Task: estimate the PBEsol result for trigonal Ga5InAs5Sb (P3m1, No. 156).
Answer: elastic constant C44 28.78 GPa, Poisson's ratio (Hill average) 0.266, Vickers hardness (empirical estimate) 5.192 GPa, longitudinal speed of sound in a polycrystal 4.462 km/s, transverse speed of sound in a polycrystal 2.521 km/s and elastic Debye temperature 287.2 K

Task: estimate the Tersoff (force field) result for rhombohedral Ge7Si3 (R3m, No. 160).
Answer: elastic constant C44 51.13 GPa, Poisson's ratio (Hill average) 0.218, Vickers hardness (empirical estimate) 8.580 GPa, longitudinal speed of sound in a polycrystal 5.910 km/s, transverse speed of sound in a polycrystal 3.548 km/s and elastic Debye temperature 418.3 K